[PBEsol] HfZr2N3 [No. 164], (10-10) face, d_slab = 8.3 Å: surface energy per unit area = 2.85 J m-2
[PBE] Ga3AlP2As2 [No. 8], (010) face, d_slab = 4.0 Å: surface energy per unit area = 0.52 J m-2
[PBE+D3] CsCl-type rubidium bromide, (110) face, d_slab = 11.5 Å (remark: doubtful: it includes the strain energy of another functional's geometry): surface energy per unit area = 0.30 J m-2
[LDA] CsCl-type LaHg [No. 221], (110) face, d_slab = 8.3 Å (remark: doubtful: it includes the strain energy of another functional's geometry): surface energy per unit area = 0.86 J m-2
[PBEsol] SnSiO4 [No. 20], (110) face, d_slab = 15.8 Å (remark: doubtful: it includes the strain energy of another functional's geometry): surface energy per unit area = 0.45 J m-2
[r²SCAN] corundum-type Ti2O3 [R-3c], (0001) surface, 9.3 Å film: surface energy per unit area = 1.84 J m-2
[PET-OMAD-S (machine-learned potential)] CoNi2Al3 [No. 123], (110) face, d_slab = 8.0 Å: surface energy per unit area = 1.88 J m-2
[MACE-MPA-0 (machine-learned potential)] KAlTi2O6 [No. 38], (110) face, d_slab = 6.4 Å: surface energy per unit area = 0.99 J m-2